First-principles data

Task: estimate the LDA + Kubo-Greenwood on PBEsol geometries result for randomly placed Ni atoms on Cu sites in CuAl2 (space group I4/mcm) (24.8 per 100 lattice sites, or 74% of the Cu sites, atoms at rest, averaged over directions) (remark: the extrapolation to zero broadening is over 20% unsure).
Answer: residual resistivity ρ_0 4.5 micro-ohm cm and residual electrical resistivity normalized by defect concentration 0.18 μΩ cm per % of sites

Task: estimate the r2SCAN result for interstitial Zn at the perfect screw dislocation in GaAs (space group F-43m) (Burgers vector 1/2⟨110⟩, line along ⟨110⟩, core structure: glide set, reconstructed with a double period, one defect per 16.0 Å of line).
Answer: d_NN(Zn) at the dislocation core, q = 0 2.38 angstrom, q_Löwdin(Zn) at the dislocation core, defect charge q = 0 1.21 e, distance of the lowest-energy site from the dislocation core centre, charge state 0 0.8 angstrom and excess Voronoi volume of its most stable site in the clean dislocation core, for charge state 0 5.5 %

Task: estimate the harmonic transition-state theory on optB88-vdW//rev-vdW-DF2 result for the elementary step RuF5* → RuF4* + F* on F-covered Ru(0001) with 11.8 preadsorbed F atoms per nm² (in-plane cell area 1.02 nm²) (remark: the same calculation in rev-vdW-DF2 missed its lab check on clean surfaces' barriers; the barrier may be too high, as the path starts above the reactants' lowest state; may be too fast, as any rise to the separated fragments isn't counted).
Answer: log₁₀ of the reaction probability per gas-surface collision at 300 °C, without blocking by the layer -10.2

Q: What does HSE06 give for Hf on Al's site next to Mg on Al's site in θ-Al2O3 (space group C2/m) (charge +1, spin 1/2, on the Al site with 6 O at a mean 1.93 Å and the Al site with 6 O at a mean 1.93 Å, about C1 symmetry, nucleus: O with 3 Al at 1.76 to 1.89 Å, 2.93 Å from the atom with the most spin) (remark: HSE06, which gave the structure, may spread the hole too far)?
A: The ¹⁷O principal hyperfine coupling constant (smallest in magnitude) is 0.50 MHz, the principal component of A(¹⁷O) with the second-largest magnitude is 0.59 MHz, the ¹⁷O A-tensor eigenvalue of largest magnitude is -19.8 MHz and the core contribution to the ¹⁷O Fermi contact term is 5.43 MHz.

Q: What does LAK on r2SCAN geometries give for a Zn atom (bonded to 4 O; 2.53 Å from the defect) (the lower in coupling of 2 such) at an O vacancy holding two H (charge +2; as one H on metal and a hydroxyl; the missing O was bonded to 1 Ga and 2 Zn; nearest metals Ga at 1.7 Å, Zn at 2.1 Å, Zn at 2.1 Å, Zn at 2.9 Å and Zn at 3.8 Å) in a-GaZnO (Ga:Zn = 1:1) (remark: such values missed their lab check; a learned potential made the glass)?
A: The ⁶⁷Zn quadrupolar coupling constant C_Q is -29.3 MHz.

Task: estimate the ωB97M-V//ωB97X-D3(BJ) result for the gas-phase ion-pair formation e⁻ + Ni(CO)2(NCMe) → Ni(CO)2⁻ + MeCN⁺ + e⁻ (NCMe: acetonitrile) (remark: not checked against measurements; unsure, as CCSD(T) disagrees; the double hybrid and the other functionals disagree).
Answer: minimum energy thermochemically required for the reaction at 0 K 12.36 eV

Q: What does rev-vdW-DF2 give for the band of the rock of CH2 bonded to C and N (mixed with the rock of CH3 bonded to C; one mode per cell) at the reacting site before the step (O)2Hf(NEtMe)2* + H2O → (O)2Hf(NEtMe)(OH)* + HNEtMe (earlier: Hf(NEtMe)4 binds at O-H and loses NEtMe as HNEtMe, then the grafted group loses NEtMe as HNEtMe to another O-H) on amorphous SiO2 with 4.1 OH per nm² (1.5 nm² cell) (remark: not checked against measurements; one small patch, and a learned potential made the glass)?
A: The IR intensity per cell with the field normal to the surface is 0.2 km/mol.

Task: estimate the PBEsol ΔSCF on r2SCAN+rVV10 geometries result for a C atom (bonded to 2 H, C and Al; one of 3 alike) of intact adsorbed AlEt3 on β-Si3N4(0001) slab with 6.0 F and 6.0 NH per nm² on its surface (adsorption density 0.67 nm⁻²) (remark: not checked against measurements; at best metastable, as a reacted form is lower).
Answer: C 1s BE shift from C bound to 2 H, C and Al in gas-phase TEAl -1.18 eV

Task: estimate the HSE06 result for C on O's site next to N on O's site in HfZrO4 (space group Pc) (polar orthorhombic phase, Hf and Zr in alternate (001) planes, charge 0, spin 1/2, on the O site with 2 Hf and 2 Zr at a mean 2.19 Å and the O site with 2 Hf and 2 Zr at a mean 2.19 Å, about C1 symmetry, nucleus: Hf with 6 O at 2.02 to 2.26 Å and 1 N at 2.56 Å, 3.6 Å from the atom with the most spin) (remark: the isotropic part lacks core polarization).
Answer: smallest-magnitude principal value of the ¹⁷⁷Hf hyperfine tensor 26.2 MHz, ¹⁷⁷Hf A-tensor eigenvalue of intermediate magnitude 26.6 MHz and ¹⁷⁷Hf principal hyperfine coupling constant (largest in magnitude) 34.6 MHz

Task: estimate the r2SCAN+rVV10 result for a neutral S atom on As's site in clean GaAs(111)A-2×2 (1.66 nm² cell) (remark: this method missed its lab check; includes a rearrangement of the surface; may include the trapping of the dopant's carrier).
Answer: segregation energy L6 → L2 (4-fold), negative = favourable -0.11 eV

Task: estimate the rev-vdW-DF2 result for atomic Cl on a single HfS2 sheet (1T polytype, isolated adatom) (remark: not checked against measurements).
Answer: adatom binding energy relative to the free atom (negative = bound) -1.039 eV

Q: What does HSE06 give for vanadium incorporated on the Ge sublattice in α-germanium selenide (space group No. 62) (remark: this method missed its lab check)?
A: The stable dopant charge state q (the only one) is 0.00 e.